First-principles data

NiAg2Mn2O6 (R-3) / HSE12s (remark: not the ground state) / maximum spin magnetic moment on a single atom 3.164 μ_B